Computed values

Compound & Symmetry & System & Theory & Remark & Result \\
\hline
rock salt HfN & - & neutral B_i center, 32-atom cell & DFT (PBE) & - & density of electronic states g(E) within roughly 0.4 eV on either side of the Fermi level 0.259 states/eV per atom \\
Ga3AlSr4Ge4 & P-6m2, No. 187 & - & r2SCAN meta-GGA & - & density of electronic states g(E) within roughly 0.4 eV on either side of the Fermi level 0.370 states/eV per atom \\
Si3CGe2 & P3m1, No. 156 & - & r2SCAN meta-GGA & - & density of electronic states g(E) within roughly 0.4 eV on either side of the Fermi level 0.114 states/eV per atom \\
Hf2CSn MAX phase & - & Pb_Sn center, 25% Pb & RPBE & - & density of electronic states g(E) within roughly 0.4 eV on either side of the Fermi level 0.359 states/eV per atom \\
Pd3CoTiSi10 & Cm, No. 8 & - & r2SCAN meta-GGA & doubtful: the average over energy may be far from the value at the Fermi level itself, and can even change the other way & density of electronic states g(E) within roughly 0.4 eV on either side of the Fermi level 0.393 states/eV per atom \\
Hg3MgLi4 & Im-3m, No. 229 & - & DFT (PBEsol) & - & density of electronic states g(E) within roughly 0.4 eV on either side of the Fermi level 0.349 states/eV per atom \\
SnGe7Si2 & R3m, No. 160 & Ga_Si center (next to 4 Ge), 16.7% Ga & GFN1-xTB (tight binding) & - & density of electronic states g(E) within roughly 0.4 eV on either side of the Fermi level 0.148 states/eV per atom \\
NbTa5O9Se3 & P31m, No. 157 & - & PBE+D3(BJ) & - & density of electronic states g(E) within roughly 0.4 eV on either side of the Fermi level 0.691 states/eV per atom \\
fluorite-type Al2Cu & Fm-3m & Ge substituting for Al, 6.25% Ge & WC & - & density of electronic states g(E) within roughly 0.4 eV on either side of the Fermi level 0.282 states/eV per atom \\
Ti8C5 & R-3m, No. 166 & neutral V_Ti center (4-fold site), 26-atom cell & r2SCAN meta-GGA & - & density of electronic states g(E) within roughly 0.4 eV on either side of the Fermi level 0.560 states/eV per atom \\
Hf2SSe2Te & P3m1, No. 156 & - & r2SCAN meta-GGA & doubtful & density of electronic states g(E) within roughly 0.4 eV on either side of the Fermi level 0.119 states/eV per atom \\
Al6WTi & C2/m, No. 12 & Ge_Al center (next to 8 Al, 1 Ti and 3 W), 1 in 18 & DFT (PBE) & - & density of electronic states g(E) within roughly 0.4 eV on either side of the Fermi level 0.346 states/eV per atom \\
Ti4ZnSnN2 & P-6m2 & neutral Zn-on-Sn antisite, 32-atom cell & rev-vdW-DF2 & - & density of electronic states g(E) within roughly 0.4 eV on either side of the Fermi level 0.483 states/eV per atom \\
fcc Ni & - & In_Ni center, 6.25% In & DFT-LDA & - & density of electronic states g(E) within roughly 0.4 eV on either side of the Fermi level 1.455 states/eV per atom; spin polarization near the Fermi level -56.32 %; maximum local spin moment 0.544 μB \\
Nb2CSn MAX phase & P63/mmc, No. 194 & Sb_Sn center, 25% Sb & MS2 & - & density of electronic states g(E) within roughly 0.4 eV on either side of the Fermi level 0.481 states/eV per atom \\
Pb2PtLi6 & P-62m, No. 189 & Ge_Pb center, 1 in 6 & DFT-LDA & doubtful & density of electronic states g(E) within roughly 0.4 eV on either side of the Fermi level 0.253 states/eV per atom \\
Si3C2Ge & I-4m2 & P substituting for Ge, 1 in 5 & PBEsol+D3(BJ) & - & density of electronic states g(E) within roughly 0.4 eV on either side of the Fermi level 0.137 states/eV per atom \\
AlTaCSi & R3m & - & revTPSS & - & density of electronic states g(E) within roughly 0.4 eV on either side of the Fermi level 0.279 states/eV per atom \\
dhcp Al & - & neutral V_Al center (site 2 of 2), 48-atom cell & LAK & doubtful & density of electronic states g(E) within roughly 0.4 eV on either side of the Fermi level 0.378 states/eV per atom \\
HfTiSiGe & P1 & neutral Ti-on-Ge antisite (next to 4 Hf, 2 Si and 3 Ti), 32-atom cell & DFT (PBE) & - & density of electronic states g(E) within roughly 0.4 eV on either side of the Fermi level 0.492 states/eV per atom \\
Hf2Ti3CN4 & R-3m & - & DFT (PBEsol) & - & density of electronic states g(E) within roughly 0.4 eV on either side of the Fermi level 0.362 states/eV per atom \\
Al5Ni & P2/m, No. 10 & neutral Ni_Al center (next to 8 Al and 4 Ni), 36-atom cell & WC & - & density of electronic states g(E) within roughly 0.4 eV on either side of the Fermi level 0.368 states/eV per atom \\
WP & I41md, No. 109 & - & DFT (PBEsol) & - & density of electronic states g(E) within roughly 0.4 eV on either side of the Fermi level 0.502 states/eV per atom \\
rock salt CdO & - & In_Cd center, 25% In & DFT-LDA & - & density of electronic states g(E) within roughly 0.4 eV on either side of the Fermi level 0.128 states/eV per atom \\
TiZrSi4 & Amm2, No. 38 & neutral V_Ti center, 30-atom cell & DFT (PBEsol) & - & density of electronic states g(E) within roughly 0.4 eV on either side of the Fermi level 0.256 states/eV per atom \\
B2 CoAl & Pm-3m, No. 221 & - & DFT (PBE) & doubtful & density of electronic states g(E) within roughly 0.4 eV on either side of the Fermi level 0.417 states/eV per atom \\
Sn3CuO4 & P4mm, No. 99 & Bi_Cu center, 1 in 4 & rev-vdW-DF2 & doubtful: the average over energy may be far from the value at the Fermi level itself, and can even change the other way & density of electronic states g(E) within roughly 0.4 eV on either side of the Fermi level 0.104 states/eV per atom \\
TaW6Mo & R-3m & neutral Mo-on-W antisite (next to 3 Mo, 1 Ta and 4 W), 32-atom cell & SCAN & - & density of electronic states g(E) within roughly 0.4 eV on either side of the Fermi level 0.364 states/eV per atom \\
rock salt ZrN & - & S_N center, 1 in 16 & DFT (PBE) & - & density of electronic states g(E) within roughly 0.4 eV on either side of the Fermi level 0.315 states/eV per atom \\
CuSnO2 & P4mm, No. 99 & Sb_Cu center, 1 in 8 & rVV10 & - & density of electronic states g(E) within roughly 0.4 eV on either side of the Fermi level 0.254 states/eV per atom \\
Pt3TeSSe4 & Cm, No. 8 & Br_Se center (site 1 of 4), 1 in 12 & r2SCAN+D3(BJ) & - & density of electronic states g(E) within roughly 0.4 eV on either side of the Fermi level 0.287 states/eV per atom \\
InTiZrN & P-6m2, No. 187 & neutral In_Ti center, 32-atom cell & DFT (PBEsol) & - & density of electronic states g(E) within roughly 0.4 eV on either side of the Fermi level 0.484 states/eV per atom \\